Computed values

Formula & Space group & Case & Theory & Remark & Direct multiphonon capture cross-section at 300 K (hole capture at charge -1) [cm²] \\
\hline
4H-SiC & P63mc & Si on C's site next to interstitial F, on the hexagonal site of C, net spin 1 μB at charge 0 and 0 μB at charge -1 & r²SCAN + one-dimensional multiphonon theory with HSE06 coupling & one charge is never the lowest (negative U); from an extrapolated curve; other routes probably dominate; near or past the s-wave limit, so it only shows fast capture; such values missed their lab check badly, and real capture can be far faster & 6.5e-14 \\
gallium mononitride & - & P$_{\mathrm{N}}$–H$_{\mathrm{i}}$, total magnetic moment 1 μB for q = 0 and 0 μB for q = -1, metastable configuration at q = -1 & HISS + one-dimensional multiphonon theory with HSE06 coupling & one charge is never the lowest (negative U); other routes probably dominate; depends on where the coupling is taken; such values missed their lab check badly, and real capture can be far faster & 4.4e-22 \\